DFT results

GGA-PBEsol run on BiKSTe (space group P21/m, #11) finished: a-axis length = 7.484 angstrom, b = 4.305 angstrom, length of lattice vector c = 8.088 angstrom, density = 5.466 g/cm^3, avg. NN distance r_NN = 2.976 angstrom, ∠(a, c) of the conventional cell = 108.1 °
r²SCAN run on Al2CoTi2 (space group I4mm, #107) finished: a-axis length = 2.800 angstrom, length of lattice vector c = 18.43 angstrom, density = 4.794 g/cm^3, avg. NN distance r_NN = 2.610 angstrom, average distance between Co and its 12 nearest neighbours = 2.598 angstrom
r2SCAN+D3(BJ) run on NbS2H (space group R3m, #160) finished: a-axis length = 3.324 angstrom, length of lattice vector c = 18.78 angstrom, density = 4.382 g/cm^3, avg. NN distance r_NN = 2.218 angstrom, average distance between S and its 6 nearest neighbours = 2.519 angstrom
r2SCAN+rVV10 run on Mn2SSe2, nanosheet, bilayer, parallel stacking, Se over Se finished: a-axis length = 3.561 angstrom, avg. NN distance r_NN = 2.504 angstrom, distance between the outermost atomic planes = 15.40 angstrom, interlayer separation d (center to center) = 9.496 angstrom
r2SCAN+D3(BJ) run on WSTe, nanosheet, bilayer, 180° twist, S on top of W finished: a-axis length = 3.346 angstrom, avg. NN distance r_NN = 2.523 angstrom, distance between the outermost atomic planes = 10.03 angstrom, interlayer separation d (center to center) = 6.659 angstrom
HSE06+D3 run on 1T-SnSe2 finished: a-axis length = 3.813 angstrom, length of lattice vector c = 6.330 angstrom, density = 5.763 g/cm^3, avg. NN distance r_NN = 2.699 angstrom, average distance between Se and its 3 nearest neighbours = 2.699 angstrom; vs measured: a = 3.811 Å (CdI2 type (C6)), density = 6.01 g/cm³ (trigonal)
r²SCAN run on Au2CuLa (space group Cmcm, #63) finished: a-axis length = 6.750 angstrom, b = 11.32 angstrom, length of lattice vector c = 4.518 angstrom, density = 11.48 g/cm^3, avg. NN distance r_NN = 2.827 angstrom, average distance between Au and its 10 nearest neighbours = 2.974 angstrom
r²SCAN run on Ni4Pt (space group I4/m, #87) finished: a-axis length = 5.679 angstrom, length of lattice vector c = 3.604 angstrom, density = 12.28 g/cm^3, avg. NN distance r_NN = 2.485 angstrom, average distance between Ni and its 12 nearest neighbours = 2.540 angstrom
GGA-PBEsol run on SnTe2 (space group P63mc, #186) finished: a-axis length = 4.181 angstrom, length of lattice vector c = 11.91 angstrom, density = 6.884 g/cm^3, avg. NN distance r_NN = 2.990 angstrom, average distance between Sn and its 6 nearest neighbours = 2.997 angstrom
r2SCAN+D3(BJ) run on Ni2AsSe2, nanosheet, bilayer, 180° twist, Se on top of As finished: a-axis length = 3.574 angstrom, avg. NN distance r_NN = 2.371 angstrom, distance between the outermost atomic planes = 12.35 angstrom, interlayer separation d (center to center) = 7.535 angstrom
r²SCAN run on SiC (space group Cmmm) finished: a-axis length = 3.830 angstrom, b = 9.634 angstrom, length of lattice vector c = 3.148 angstrom, density = 2.293 g/cm^3, avg. NN distance r_NN = 1.623 angstrom, average distance between Si and its 2 nearest neighbours = 1.876 angstrom; vs measured: SiC (hexagonal, P63mc): density = 3.21 g/cm³ (293 K)
r²SCAN run on Zn2CdSeTe2 (space group C222, #21) finished: a-axis length = 4.245 angstrom, b = 7.432 angstrom, length of lattice vector c = 9.817 angstrom, density = 6.191 g/cm^3, avg. NN distance r_NN = 2.649 angstrom, average distance between Cd and its 4 nearest neighbours = 2.834 angstrom